First-principles data

InGaS2 [C2/c]
functional: MACE-MPA-0 (machine-learned potential)
lowest optical phonon at the zone centre (negative if imaginary): 31.91 cm⁻¹

orthorhombic Al$_{2}$B$_{3}$N$_{5}$ [Imm2], at 6 GPa
functional: r²SCAN
lowest optical phonon at the zone centre (negative if imaginary): 255.6 cm⁻¹
mean lattice thermal conductivity at 300 K: 114.4 W/(m K)
mean lattice thermal conductivity at 300 K with a single isotope of each element: 119.1 W/(m K)

tetragonal AuNb$_{7}$ [P4/mmm], at 16 GPa
functional: r²SCAN
lowest optical phonon at the zone centre (negative if imaginary): 103.2 cm⁻¹

monoclinic Bi$_{2}$SSe$_{2}$ [C2/m]
functional: rVV10
lowest optical phonon at the zone centre (negative if imaginary): 34.02 cm⁻¹

tetragonal CuAg$_{4}$Si [P4/mmm]
functional: PBEsol
lowest optical phonon at the zone centre (negative if imaginary): 60.44 cm⁻¹
resistivity from phonons at 300 K (in the basal plane): 9.328 μΩ cm
resistivity from phonons at 300 K (along c): 10.35 μΩ cm
electron-phonon coupling constant λ: 0.370
electrons' mean free path at 300 K: 11.66 nm

tetragonal InMg$_{2}$AgO$_{4}$ [I$\bar{4}$2m]
functional: r²SCAN
lowest optical phonon at the zone centre (negative if imaginary): 72.97 cm⁻¹

B4 ZnO, +2.4% biaxial strain in the (10-10) plane
functional: r²SCAN
lowest optical phonon at the zone centre (negative if imaginary): 91.11 cm⁻¹

rhombohedral AlCrBi$_{2}$O$_{6}$ [R3], on the lattice of Bi2CrGaO6
functional: r²SCAN
lowest optical phonon at the zone centre (negative if imaginary): 72.84 cm⁻¹

monoclinic TiNa$_{2}$O$_{3}$ [C2/c]
functional: r²SCAN
lowest optical phonon at the zone centre (negative if imaginary): 149.6 cm⁻¹
mean electronic relative permittivity: 3.060
long-wavelength refractive index (mean over directions): 1.749

tetragonal SnRh$_{2}$Y [I4/mmm], +4.5% shear strain between [110] and [001]
functional: HSE06
lowest optical phonon at the zone centre (negative if imaginary): 116.1 cm⁻¹

monoclinic Al$_{3}$GaN$_{3}$As [Cm]
functional: PBEsol
lowest optical phonon at the zone centre (negative if imaginary): 100.1 cm⁻¹

tetragonal ZnRh$_{2}$Nb [P4/mmm]
functional: vdW-DF2
lowest optical phonon at the zone centre (negative if imaginary): 94.01 cm⁻¹